Simulation summary

GaZn2Zr (P6_3/mmc, no. 194) | r2SCAN-L (remark: doubtful: it includes the strain energy of another functional's geometry) | formation enthalpy: -0.14 eV per atom
C4CaO4 (I4_1/amd, no. 141), +1.6% uniaxial deformation along [100] | TM (remark: doubtful) | reciprocal of the direction-averaged inverse hole effective mass: 3.182 m_0
Co2Fe2Pd3 (R3m, no. 160) | EAM (force field) | lowest Γ-point phonon frequency excluding acoustic modes (imaginary reported as negative): 43.75 1/cm
Al2CrGa (I4/mmm, no. 139) | GGA-PBEsol | average volume per atom: 14.0 Å³ per atom
As2HfMn2 (I4/mmm, no. 139) | HSE06 hybrid DFT (remark: without LO-TO splitting) | highest phonon wavenumber at q = 0 (without LO–TO splitting): 396 1/cm
Au2CoSn (P4/mmm) | r2SCAN meta-GGA (remark: doubtful: it relaxed to a cell whose proportions differ from the given one's by over 8%; without LO-TO splitting) | highest phonon wavenumber at q = 0 (without LO–TO splitting): 148 1/cm
Ba3BiNa3Sb2 (P-62m, no. 189) | MVS | reciprocal of the direction-averaged inverse hole effective mass: 0.346 m_0
NbPt2Se6TaTe2 (P3m1, no. 156) | r2SCAN+rVV10 | lattice parameter a: 3.654 angstrom | c-axis lattice parameter: 48.75 angstrom | density: 8.209 g/cm^3 | average nearest-neighbor distance: 2.588 angstrom